DFT results

With AM05, we obtain for BaSrHf₂O₆ [Fm3̄m, cubic] (remark: doubtful: it includes the strain energy of another functional's geometry) an energy relative to the P4/mmm ordering with 33% unlike pairs of 3.216 meV per atom.